First-principles data

crystal  space group  functional  E_form [eV per atom]  experiment
aluminum orthophosphate  Pnma  DFT-r2SCAN  -2.8  AlPO4 (phase not stated): formation enthalpy -1733.8 kJ/mol (single crystal, 298 K)
defect chalcopyrite zinc gallium selenide  -  r2SCAN+rVV10  -0.8  -